DFT results

| Crystal | Symmetry | Case | Theory | Result |
|---|---|---|---|---|
| Mo$_{3}$S$_{2}$Se$_{8}$W$_{2}$ | - | substitutional tantalum on the tungsten site (next to 6 Se) in a sheet, 16.7% Ta doping | mTASK | theoretical largest spacing between adjacent energy levels near the Fermi level 1.541 eV; theoretical occupied-unoccupied gap 0.000 eV |
| cubic Hf$_{2}$IrMn | Fm-3m | neutral vacancy on the hafnium sublattice, supercell of 32 atoms | AM05 | electronic density of states near the Fermi level (within about 0.4 eV) 0.862 states/eV per atom |